DFT results

Q: What does r2SCAN+rVV10 give for a free-standing (101) slab of tetragonal (P42/nmc) ZrO2 with 5 cation layers (indexing cell 3.6 Å × 3.6 Å × 5.2 Å, O-to-NH substitution density of 4 per 45 Å² per side) (remark: not checked against measurements)?
A: The modulus of the in-plane polar displacement u_IP (cations relative to anions, slab centre) is 0.061 Å and the mid-film cation–anion polar displacement (out-of-plane magnitude) is 0.004 Å.